With ωB97M-V//ωB97X-D3(BJ), we obtain for the Cl-loss channel forming GeBr3⁻ in DEA to gaseous GeClBr3 (remark: not checked against measurements) an Eth (thermochemical, 0 K) of -0.23 eV.
Calculations on interstitial Si in CuAu-ordered GaAlAs2 in P-4m2 (an ordered alloy) with r²SCAN yield a Bader charge of the Si atom in charge state +2 of 0.28 e and a Bader charge of the Si atom in charge state 0 of 0.37 e.
With rev-vdW-DF2, we obtain for the reaction CH4* → CH3* + H* on Ru(10-11) a r(C···H) of the scissile bond in the transition structure of 1.54 angstrom, a magnitude of the imaginary vibrational wavenumber at the saddle point, slab kept rigid of 912 cm⁻¹, a net QTAIM charge on the adsorbate in the transition state of -0.14 e and a change in forward activation energy on including zero-point energy of -0.12 eV.
With B3LYP-D4/C-PCM, we obtain for the fifth transition state in the aqueous cleavage of the Si-O bond of SiF3-OPO(OH)2 (a cluster model of phosphosilicate glass) by HF2⁻ (3 further explicit waters, etchant at 1 mol/L, associative path; at this point: Si-F forms and H transfer) a distance between the central Si and the leaving O of 1.701 angstrom, an absolute value of the imaginary frequency of 52 cm⁻¹, a d(Si–F) of the forming bond of 2.993 angstrom and an angle between the forming bond and the leaving-group bond of 75 deg.
Calculations on the intermediate in the aqueous cleavage of the Ge-N bond of Ge(OH)3-NHGe(OH)3 (a cluster model of the oxidised surface of a nitride of Ge) by H3PO4 (3 further explicit waters, etchant at 1 mol/L, associative path; at this point: adduct) with B3LYP-D4/C-PCM yield a distance between the central Ge and the leaving N of 2.096 angstrom.
With transition-state theory with Eckart tunneling on r2SCAN-D4//ωB97X-D3(BJ), we obtain for the gas-phase conversion of RuCl2(CO)3 to Ru(SiH3)Cl(CO)3 via silylation by Si2H6 with release of SiH3Cl (remark: not checked against measurements; overstated, as the saddle lies below the reactants) a log10 of the high-pressure-limit rate constant (cm³ molecule⁻¹ s⁻¹) at 100 °C of -15.6, a log10 of the high-pressure-limit rate constant (cm³ molecule⁻¹ s⁻¹) at 200 °C of -15.6, a log10 of the high-pressure-limit rate constant (cm³ molecule⁻¹ s⁻¹) at 300 °C of -15.6 and a log10 of the high-pressure-limit rate constant (cm³ molecule⁻¹ s⁻¹) at 400 °C of -15.5.
Calculations on the etch reaction LiF(s) + HCl(g) → LiCl(g) + HF(g) of bulk solid LiF in Fm-3m with r2SCAN+rVV10 yield an overall ΔE per removed atom of 2.63 eV.
Calculations on the gas-phase reaction MoCl5(NHtBu) → MoCl5 + NHtBu with a collision-limit estimate on PBE0-D3(BJ) (remark: not checked against measurements) yield a log10 k∞ (s⁻¹), upper bound, 200 °C of 5.6, a log10 k∞ (s⁻¹), upper bound, 300 °C of 8.1 and a log10 k∞ (s⁻¹), upper bound, 400 °C of 9.9.